DFT results

According to rVV10, the point defect W_Zr in hexagonal HfZrCGe [P6̄m2, no. 187] (1 out of 8) has a density of states within about 0.4 eV of the Fermi level of 0.400 states/eV per atom. According to r²SCAN, a neutral Y vacancy in YAgS2 [Pnma] (32-atom cell, from the pure elements) has a formation energy of 8.6 eV. At the PET-MAD-S 1.6 (machine-learned potential) level, tetragonal W₂Rh₃Zn [P4/mmm, no. 123] shows an elastic constant C44 of 135.6 GPa, a Poisson's ratio (Hill average) of 0.303, a longitudinal speed of sound in a polycrystal of 5.035 km/s, a transverse speed of sound in a polycrystal of 2.674 km/s and an elastic Debye temperature of 367.4 K. At the r²SCAN level, I substituting for Te (site 2 of 4) in NbMo3Se4Te4 [P3m1] (6.25% I) shows a density of states within about 0.4 eV of the Fermi level of 0.239 states/eV per atom.